Computed values

With GGA-PBEsol, we obtain for the (0001) facet of Ti6Ta2Mo [P-3] (thickness t = 8.4 Å) a work function of 3.39 eV.

With optPBE-vdW, we obtain for the (110) facet of PtIn5 [I4/mcm] (thickness t = 10.5 Å) a work function of 4.18 eV.

With AM05, we obtain for the (11-20) facet of Ag3Al [P-6m2] (thickness t = 7.2 Å) a work function of 4.11 eV.

Calculations on the (100) facet of Ti5MoCu2 [I4/mmm] (thickness t = 4.4 Å) with r²SCAN yield a work function of 4.11 eV.

Calculations on the (010) facet of Pt2NiCuAl6 [Cm] (thickness t = 6.2 Å) with GGA-PBEsol yield a work function of 4.66 eV.

Calculations on a (001)-oriented film of LaRuIn4 (film thickness ~15 Å, plane indexed on the ordered lattice) with GGA-PBEsol yield a work function of 3.39 eV.

Calculations on the (001) surface of SrCu2In5 [C2/m] (12.1 Å film) with GGA-PBEsol yield a work function of 4.25 eV.

With GGA-PBEsol, we obtain for the (110) facet of NiSbO2 [C2221] (thickness t = 8.8 Å) a work function of 3.60 eV.